With r2SCAN, we obtain for Ba2 Bi1 O4 [I4/mmm, No. 139] an incompressibility of 98 GPa.
With r2SCAN, we obtain for Cu3 Ga1 In2 Se6 [C2, No. 5] a formation energy from the elements of -0.56 eV/atom.
With r2SCAN, we obtain for Bi1 La2 N1 [P4/nmm, No. 129] a mass per unit volume of 7.45 g/cm^3, an energy relative to the most stable decomposition products of -45 meV/atom, an atomisation energy per atom of 5.23 eV/atom and an electronic density of states at the Fermi level N(EF) of 0.06 per eV per atom.
With r2SCAN with spin-orbit coupling, we obtain for Cl1 N1 Si1 [Pca2₁, No. 29] a conduction-band-edge spin splitting calculated with r²SCAN of 0.000 meV, a coefficient of the k-linear term in the conduction-band-edge spin splitting calculated with r2SCAN of 0.00 eV Å, a r2SCAN Rashba fraction of the CBM spin texture of 0.00 % and a valley splitting energy at the top of the valence band with the r2SCAN meta-GGA of 0.000 meV.
Calculations on chalcopyrite MgSnP₂ (temperature: 600, bands: hse06, doping: 21) with Boltzmann transport with scattering in proportion to the density of states (r2SCAN's bands fitted to HSE06's, with spin-orbit coupling) yield a S (n-type, 10²¹ cm⁻³, 600 K, 1/τ ∝ DOS) of -8 uV/K and a thermoelectric power for 10²¹ holes/cm³ at 600 K assuming a relaxation time inversely proportional to the density of states of 62 uV/K.
With HSE06, we obtain for Cd1 P2 Sr2 [Cmc2₁, No. 36] a computed VBM–CBM gap of 1.66 eV.
With r2SCAN, we obtain for Sc5 Se4 [I4/m, No. 87] a mass per unit volume of 4.30 g/cm^3, an energy relative to the most stable decomposition products of 121 meV/atom, an atomisation energy per atom of 4.87 eV/atom and an electronic density of states at the Fermi level N(EF) of 0.67 per eV per atom.
Calculations on Mn3 O10 Sr4 [Cmce, No. 64] with Meep, on r2SCAN+U with the gap of HSE06 yield a wire-grid polarisation extinction ratio for 193 nm light of 26.6 dB and a wire grid polarizer transmission (193 nm) of 31 %.
With r2SCAN, we obtain for Pd4 Zn9 [I-42m, No. 121] a modulus of rigidity (G) of 36 GPa and a tensile modulus of 98 GPa.
With perturbation theory (r2SCAN), we obtain for potassium phosphide [P6₃/mmc, No. 194] an ion-clamped dielectric constant passed to AMSET of 5.8.
With AMSET without the carriers' screening of phonons (r2SCAN's bands fitted to HSE06's, with spin-orbit coupling), we obtain for Ag2 S3 Si1 [P2₁/c, No. 14] a Fröhlich scattering fraction for electrons in the impurity-free crystal at 600 K of 98 %, an n-type power factor anisotropy at 600 K (AMSET, best-axis peak over worst-axis value at the same doping) of 1.2, an AMSET power factor at 600 K and optimal electron doping along the most favourable axis of 3.1 μW/(cm K²), a σ (AMSET, ne = 10¹⁹ cm⁻³, T = 600 K) of 42 S/cm and an AMSET-calculated mobility at 600 K for an electron concentration of 10¹⁹ cm⁻³ of 26 cm2/V·s.
With r2SCAN, we obtain for the (130) surface of Hf4GaN2 [Cmcm] a surface formation energy of 1.73 J/m².